{"compound": "MgScCuZn", "space_group": "P4/nmm", "method": "SCAN+rVV10", "N(E) within ~0.4 eV of E_F [states/eV per atom]": 0.425}
{"compound": "Rh2AlIn", "space_group": "P-3m1", "method": "MS2", "N(E) within ~0.4 eV of E_F [states/eV per atom]": 0.409}
{"compound": "BaCrO₈V₂", "space_group": "P3̄m1, #164", "system": "on the lattice of BaMoV2O8", "method": "AM05", "N(E) within ~0.4 eV of E_F [states/eV per atom]": 0.279, "spin polarization near E_F [%]": 99.93, "largest on-site spin moment [μ_B]": 1.821}
{"compound": "Co₂Nb₃Rh", "space_group": "Cm, #8", "method": "MS2", "N(E) within ~0.4 eV of E_F [states/eV per atom]": 1.029}
{"compound": "copper(II) hexafluorozirconate (CuZrF₆)", "space_group": "R3̄, #148", "method": "PBEsol", "remark": "doubtful: the average over energy may be far from the value at the Fermi level itself, and can even change the other way", "N(E) within ~0.4 eV of E_F [states/eV per atom]": 0.325}
{"compound": "Pt₃SnTe₈", "space_group": "P3̄m1, #164", "method": "PBEsol", "N(E) within ~0.4 eV of E_F [states/eV per atom]": 0.336}
{"compound": "ThCr2Si2-type Co₂LaSi₂", "method": "PBEsol", "N(E) within ~0.4 eV of E_F [states/eV per atom]": 0.775}
{"compound": "AlSr₆Zn", "space_group": "Fmmm, #69", "method": "vdW-DF-cx", "N(E) within ~0.4 eV of E_F [states/eV per atom]": 0.927}
{"compound": "Nb₃S₆Sn", "space_group": "P6₃22, #182", "method": "PBEsol", "N(E) within ~0.4 eV of E_F [states/eV per atom]": 0.330}
{"compound": "Co₃Fe", "space_group": "Pmmn, #59", "system": "at 5 GPa", "method": "PBEsol", "N(E) within ~0.4 eV of E_F [states/eV per atom]": 1.598, "spin polarization near E_F [%]": 5.97, "largest on-site spin moment [μ_B]": 2.223}
{"compound": "Mn₅SiSn₂", "space_group": "Cmmm, #65", "method": "PBEsol", "remark": "doubtful: the average over energy may be far from the value at the Fermi level itself, and can even change the other way", "N(E) within ~0.4 eV of E_F [states/eV per atom]": 1.036}
{"compound": "CoNiSe₈V₄", "space_group": "P1̄, #2", "system": "at 10 GPa", "method": "r2SCAN", "N(E) within ~0.4 eV of E_F [states/eV per atom]": 0.620}
{"compound": "Cu₂HgSe₄Sn", "space_group": "Pmm2, #25", "method": "PBEsol", "N(E) within ~0.4 eV of E_F [states/eV per atom]": 0.195, "total energy with respect to the I4̄2m-ordered phase [meV per atom]": 26.27}
{"compound": "CGe₃Sn₈", "space_group": "P3m1, #156", "method": "PBEsol", "N(E) within ~0.4 eV of E_F [states/eV per atom]": 0.188}
{"compound": "Ge₆HfPd₆", "space_group": "P6/mmm, #191", "method": "MS0", "N(E) within ~0.4 eV of E_F [states/eV per atom]": 0.478}
{"compound": "HfZrIn6", "space_group": "P4/mmm", "method": "SOGGA", "N(E) within ~0.4 eV of E_F [states/eV per atom]": 0.327}